DFT results

| crystal | space group | case | functional | Seebeck coefficient at 300 K (doping 1e+18 per cm³) [μV/K] | Seebeck coefficient at 300 K (doping 1e+19 per cm³) [μV/K] | Seebeck coefficient at 300 K (doping 1e+20 per cm³) [μV/K] | Seebeck coefficient at 300 K (doping 1e+21 per cm³) [μV/K] |
|---|---|---|---|---|---|---|---|
| NaBa₄CuO₁₀C₂ | I4̄2m, tetragonal | positive charge carriers (holes) | HSE06 with spin–orbit coupling | 629 | 431 | 234 | 45 |